Computed values

Q: What does DFT-PBE give for a sheet of Sn4S2TeSe?
A: The ΔH_f is -0.30 eV per atom.

Task: estimate the DFT-PBE result for the (100) tetragonal IrO4Pt surface (P-421m, No. 113) (6.9 Å slab).
Answer: workfunction 6.65 eV

Task: estimate the PBEsol+D3(BJ)+SOC result for the (110) AsGa surface (8.2 Å slab).
Answer: ionisation energy 5.00 eV
Experimentally, the (110) surface of AsGa (F-43m) has an ionisation energy of 5.56 eV ((110) face).

Task: estimate the DFT-PBEsol result for the (11-20) surface of MgCdZn3Se5 (R3m) (6.1 Å film).
Answer: calculated band-gap energy 2.06 eV

Q: What does DFT-r2SCAN give for the (110) orthorhombic GeNiPdSi surface (Pmm2, No. 25) (7.1 Å slab)?
A: The workfunction is 4.79 eV.

Task: estimate the DFT-PBEsol result for a neutral O vacancy (4-fold site) in Hf3TiO8 (P-43m) (24-atom cell).
Answer: max. displacement of host atoms 0.138 angstrom

Task: estimate the PBE0@PBE result for monoclinic BaCClNS (P21/m, No. 11).
Answer: calculated band-gap energy 5.93 eV

Q: What does DFT-r2SCAN give for Se_P (site 1 of 2) in monoclinic ordered CdSnAs0.5P1.5 (C2, No. 5) (with 8.33% selenium)?
A: The calculated largest energy gap near the Fermi level is 0.429 eV and the calculated electronic gap between occupied and empty levels is 0.000 eV.

Q: What does PBE+D3(BJ) give for an atomically thin sheet of hexagonal ordered GaSe0.5S0.5 (P63mc, No. 186) (1 ML)?
A: The ΔH_f is -0.59 eV per atom.

Task: estimate the DFT-PBE result for Si_Pd[0] in orthorhombic PdPtSi2 (Pmc21, No. 26) ((001) biaxial strain ε = -2% (indexed on the ordered crystal's axes), 32 atoms per cell).
Answer: average DOS within approximately ±0.4 eV of the Fermi level 0.306 states/eV per atom

Q: What does r2SCAN+rVV10 give for a neutral Nb-on-Mo antisite in NbMoC2 (P-3m1) (36-atom cell)?
A: The average DOS within approximately ±0.4 eV of the Fermi level is 0.556 states/eV per atom.

Task: estimate the rev-vdW-DF2 result for Va_Ti[0] in orthorhombic Al3Ti (Cmmm, No. 65) (cell size N_atoms = 36).
Answer: average DOS within approximately ±0.4 eV of the Fermi level 0.525 states/eV per atom

Task: estimate the r2SCAN+D3(BJ) result for a sheet of Hf3SSe3Te2 (Cm) (2 layers).
Answer: mean NN distance 2.665 angstrom, vertical distance between the top and bottom atoms 9.786 angstrom and average layer spacing d_avg 6.443 angstrom

Task: estimate the DFT-PBEsol result for the (100) tetragonal ordered Sn0.5Ge0.5O2 surface (I-4m2, No. 119) (3.9 Å slab) (remark: doubtful: it includes the strain energy of another functional's geometry).
Answer: surface energy γ 0.75 J m⁻²

Q: What does DFT-r2SCAN give for monoclinic As3Ca (C2/m, No. 12)?
A: The ΔH_f is -0.68 eV per atom.

Task: estimate the DFT-PBE result for NiCuAl2 (P4/mmm).
Answer: average DOS within approximately ±0.4 eV of the Fermi level 0.244 states/eV per atom